Calculated properties

formula; space group; functional; incompressibility [GPa]
ordered Sc₀.₅Al₀.₅N; Pna2₁, #33; r²SCAN; 166
LaPdSb; P6₃/mmc, #194; r²SCAN; 85